Computed values

Experiment gives unstrained Li3Sb (β, Fm-3m) a band gap of 1.25 eV.
Q: What does HSE06@PBE give for Li3Sb (Fm-3m) (-1% uniaxial strain along [111])?
A: The calculated E_g is 1.2 eV.

Q: What does PBEsol give for potassium auride oxide (Pm-3m)?
A: The calculated smallest direct gap is 0.540 eV.

Task: estimate the PET-OMAD-S (machine-learned potential) result for rock-salt lanthanum monosulphide (+1% biaxial strain in the (001) plane).
Answer: E_strain 3.582 meV per atom and direction-averaged in-plane stress σ_ip (positive for tension) 2.377 GPa

Task: estimate the PBE result for C4TaTi3 (Pm-3m).
Answer: near-Fermi-level density of states (DOS, window half-width ≈ 0.4 eV) 0.238 states/eV per atom, Hill-averaged shear modulus G_H 194.3 GPa, Hill Young's modulus E_H 471.6 GPa, highest Gamma-point phonon wavenumber of the calculated cell 637.2 cm⁻¹, polycrystalline Poisson's ratio ν (Hill average) 0.213 and speed of sound (longitudinal, polycrystalline) 8.501 km s⁻¹

Task: estimate the PBE result for ZrNbCN (I41md).
Answer: calculated E_g 0.0 eV

Task: estimate the LDA (VWN) result for GeHfNi (F-43m).
Answer: calculated smallest direct gap 1.183 eV

Q: What does r2SCAN give for Si3Sn (P3m1) (-1% biaxial strain in the (0001) plane)?
A: The ε_zz (z normal to the (0001) plane) is 0.326 %.

In experiments on CdS (zincblende, F-43m) at ambient pressure, the band gap is 2.4 eV (300 K, direct).
Task: estimate the PBEsol result for zinc-blende cadmium(II) sulfide (F-43m) (at 2 GPa).
Answer: calculated smallest direct gap 1.074 eV

Task: estimate the PBEsol result for ClH3K4 (Pm-3m).
Answer: ΔE_f -0.6 eV atom⁻¹

Q: What does PBEsol give for BaLi5 (P6/mmm)?
A: The ρλ perpendicular to the c-axis is 31.39 10⁻¹⁶ Ω m², the ρλ along the c-axis is 10.36 10⁻¹⁶ Ω m², the polycrystalline Poisson's ratio ν (Hill average) is 0.334, the speed of sound (longitudinal, polycrystalline) is 3.308 km s⁻¹, the polycrystalline transverse sound velocity is 1.653 km s⁻¹ and the Debye temperature from elastic constants is 181.6 K.

Q: What does LDA (VWN) give for CMoW (Pmn21)?
A: The near-Fermi-level density of states (DOS, window half-width ≈ 0.2 eV) is 0.532 states/eV per atom.

Q: What does PBE give for As2BGa (P-4m2)?
A: The calculated E_g is 0.3 eV.